CaPt2Si4 (Pnma) by r2SCAN meta-GGA → reflectance at 450 nm 50 %, reflectance at 550 nm 49 %, reflectance at 633 nm 49 %, reflectance at 650 nm 49 %
CaNiIr₂Al₄ (R3̄m) by r2SCAN meta-GGA → reflectance at 450 nm 46 %, reflectance at 550 nm 55 %, reflectance at 633 nm 59 %, reflectance at 650 nm 59 %
CaRu₂Sb₃ (Cmcm) by r2SCAN meta-GGA → reflectance at 450 nm 46 %, reflectance at 550 nm 47 %, reflectance at 633 nm 46 %, reflectance at 650 nm 46 %
Y₃Ag (Immm) by r2SCAN meta-GGA → reflectance at 450 nm 52 %, reflectance at 550 nm 48 %, reflectance at 633 nm 50 %, reflectance at 650 nm 51 %
La₂YP₂ (P4/mbm) by r2SCAN+rVV10 → reflectance at 450 nm 40 %, reflectance at 550 nm 35 %, reflectance at 633 nm 30 %, reflectance at 650 nm 28 %
Ba₂InGa₂ (C2/c) by r2SCAN meta-GGA → reflectance at 450 nm 49 %, reflectance at 550 nm 53 %, reflectance at 633 nm 54 %, reflectance at 650 nm 54 %
MgZr₂Rh₂ (P4/mbm) by r2SCAN meta-GGA → reflectance at 450 nm 46 %, reflectance at 550 nm 52 %, reflectance at 633 nm 46 %, reflectance at 650 nm 46 %
Sc₆TeSe₂S₃ (C2/m) by r2SCAN meta-GGA → reflectance at 450 nm 20 %, reflectance at 550 nm 43 %, reflectance at 633 nm 53 %, reflectance at 650 nm 54 %
La4AuIn3 (P4/mmm) by r2SCAN meta-GGA → reflectance at 450 nm 57 %, reflectance at 550 nm 62 %, reflectance at 633 nm 61 %, reflectance at 650 nm 60 %
Fe2Al3 (I4/mmm) by r2SCAN meta-GGA → reflectance at 450 nm 40 %, reflectance at 550 nm 44 %, reflectance at 633 nm 45 %, reflectance at 650 nm 45 %
Ba₂Au₄In₃Bi (P4̄m2) by r2SCAN meta-GGA → reflectance at 450 nm 60 %, reflectance at 550 nm 63 %, reflectance at 633 nm 66 %, reflectance at 650 nm 66 %
Sc₂MgAu₆ (C2/m) by r2SCAN meta-GGA → reflectance at 450 nm 44 %, reflectance at 550 nm 48 %, reflectance at 633 nm 49 %, reflectance at 650 nm 49 %
SrAu₆Al (R3̄m) by r2SCAN meta-GGA → reflectance at 450 nm 61 %, reflectance at 550 nm 66 %, reflectance at 633 nm 67 %, reflectance at 650 nm 67 %
La4RuAg (F-43m) by r2SCAN meta-GGA → reflectance at 450 nm 55 %, reflectance at 550 nm 59 %, reflectance at 633 nm 60 %, reflectance at 650 nm 61 %
MgNi₂Si₂ (I4/mmm) by r2SCAN meta-GGA → reflectance at 450 nm 41 %, reflectance at 550 nm 62 %, reflectance at 633 nm 67 %, reflectance at 650 nm 68 %
Pr₂MoC₂ (P4₂/mnm) by r2SCAN meta-GGA → reflectance at 450 nm 44 %, reflectance at 550 nm 44 %, reflectance at 633 nm 47 %, reflectance at 650 nm 48 %